DFT results

Formula; Space group; System; Method; Remark; Maximum zone-center phonon frequency (no LO-TO splitting) [cm-1]
CdZnSeTe; P3m1; +1% biaxial strain in the (0001) plane, other dimensions held; Stillinger-Weber (force field); without LO-TO splitting; 295
rock-salt lanthanum monoarsenide; -; ε_biax = +4.5% in the (001) plane, all other strains zero; PBE; without LO-TO splitting; 129
rhombohedral ZnSiN2 (zinc silicon nitride); R-3m; -; LDA; without LO-TO splitting; 740
trigonal AlIn2As3; P3m1; -; r2SCAN; without LO-TO splitting; 356